compound, symmetry, functional, remark, formation energy from the elements [eV atom⁻¹]
ordered Cd₀.₅Hg₀.₅Se, "Cm, monoclinic", GGA-PBEsol, -, -0.39
MoW8Ir3Pt3Al9, P1, r²SCAN, -, -0.15
La₆Hf₂Sc, "Immm, orthorhombic", LAK, doubtful: it includes the strain energy of another functional's geometry, 0.25
Mg8Ru4Al3In, Imm2, PET-OMat-S (machine-learned potential), -, -0.15